{"compound": "NiSeO", "space_group": "P213", "method": "BEEF-vdW", "R(589 nm) [%]": 50.45, "refractive index at 589 nm": 2.521, "optical extinction coefficient at a wavelength of 589 nm": 2.820, "refractive index at 193 nm": 1.925, "optical extinction coefficient at a wavelength of 193 nm": 0.910}
{"compound": "DySnO", "space_group": "P4/nmm", "method": "DFT (r2SCAN)", "remark": "not the ground state", "formation energy per atom [eV/atom]": -2.3}
{"compound": "Ti₂FeGa", "space_group": "F4̄3m", "system": "lattice parameters set to Mn₂FeGa values", "method": "mBEEF", "remark": "doubtful", "net magnetization [Bohr magnetons per atom]": 0.3}
{"compound": "Mn2FePb3", "space_group": "Cmmm", "method": "DFT-LDA", "remark": "doubtful: the result may have an error that comes from the set-up or the analysis", "MAE (positive for easy axis) [meV/atom]": 0.610, "MAE per unit volume (positive for easy-axis anisotropy) [MJ/m³]": 5.300}